Simulation summary

[r2SCAN] PtPdNi2Si4 (Pm, No. 6), -3.6% (010) biaxial strain, out-of-plane dimension fixed: DOS near E_F (about ±0.2 eV) = 0.281 states/eV per atom
[PBE] Hg2SeTe (R-3m, No. 166), at 1 gigapascals: DOS near E_F (about ±0.2 eV) = 0.588 states/eV per atom, ⟨v_F⟩ = 6.257 10⁵ m/s